At the HSE06, as a correction to r2SCAN+rVV10 level, the (001) surface of Ag2CdGeSe3S [Cm] shows an IP_HSE06 of 5.42 eV and an electron affinity χ of the lowest-energy surface calculated with HSE06 of 4.30 eV.

According to HSE06, as a correction to r2SCAN+rVV10, the zircon-type holmium vanadate (100) surface (remark: 4f levels left out) has an IP_HSE06 of 8.75 eV and a depth of the HSE06 conduction band minimum below the vacuum level of 4.27 eV.